- inverse spinel nickel thioindate (space group Imma), at 600 kelvin: r²SCAN κ_L 3.4 W/m·K, isotopically pure κ_ph 3.4 W/m·K, lattice thermal conductivity κ_L for 100 nm grains 2.0 W/m·K, thermal diffusivity α (lattice only) 1.8 mm²/s, volumetric heat capacity at constant volume 1.93 MJ/(m³ K), specific-heat-weighted anharmonic phonon linewidth in percent of frequency 3.9
- Ag3(CO3)2 (space group P-1), at 300 kelvin: r2SCAN+rVV10 κ_L 1.4 W/m·K, isotopically pure κ_ph 1.4 W/m·K, lattice thermal conductivity κ_L for 100 nm grains 1.3 W/m·K, thermal diffusivity α (lattice only) 0.62 mm²/s, volumetric heat capacity at constant volume 2.25 MJ/(m³ K), specific-heat-weighted anharmonic phonon linewidth in percent of frequency 7.5